At the HSE06 level, a Ga atom (bonded to 3 N at 1.90 Å; 2.1 Å from the defect's centre; 0.9 Å into the GaN from the interface at the Ga face (0001) of GaN) at an N vacancy with added H (charge +2; 1.4 Å into the GaN from the interface at the Ga face (0001) of GaN) in a stack of epitaxial Al0.25Ga0.75N on GaN(0001) with no misfit strain relaxation (remark: one small model of the interface; the alloy is an ordered stand-in; the passivant doesn't stay bonded at the defect) shows an IAO partial charge on Ga in the ground state of 0.82 e.

According to HSE06, a Ga atom (bonded to 3 O at 1.81 to 2.21 Å and 1 N at 1.83 Å; bonded to the added N; 0.2 Å into the amorphous InGaZn4O7 from the interface) at an O vacancy with 2 N in place of 2 O beside it (charge +6; 1.3 Å into the amorphous InGaZn4O7 from the interface) in a stack of amorphous InGaZn4O7 capped with amorphous HfO2 (remark: one small model of the interface; includes a wider rearrangement of the stack; an unsure alignment; atoms move off their sites; the defect has rebonded away from its first site) has an IAO partial charge on Ga in the ground state of 0.83 e.

According to HSE06, a Ga atom (bonded to 1 H at 1.65 Å and 3 N at 1.93 to 1.95 Å; bonded to the added H; 0.9 Å into the GaN from the interface at the Ga face (0001) of GaN) at an O vacancy with added H (charge +1; 0.7 Å into the amorphous Al2O3 from the interface at the Ga face (0001) of GaN) in a stack of Al2O3 on GaN(0001) (remark: one small model of the interface; the glass has partly ordered) has an IAO partial charge on Ga in the ground state of 0.74 e.

According to HSE06, a Ga atom (bonded to 3 N at 1.87 to 1.88 Å and 1 H at 1.93 Å; bonded to the added H; 3.3 Å into the GaN from the interface at the N face (000-1) of GaN) at interstitial H (charge +1; 5.2 Å into the GaN from the interface at the N face (000-1) of GaN) in a stack of Si3N4 on the polar faces of GaN (remark: one small model of the interface) has an IAO partial charge on Ga in the ground state of 0.87 e.

According to HSE06, a Ga atom (bonded to 3 N at 1.97 to 2.07 Å and 1 Ga at 2.65 Å; 1.9 Å from the defect's centre; 4.5 Å into the GaN from the interface) (the higher in binding energy of 2 such) at an N vacancy (charge -1; 3.4 Å into the GaN from the interface) in a stack of SiO2 on (1-100) GaN (remark: one small model of the interface) has an IAO partial charge on Ga in the ground state of 0.54 e.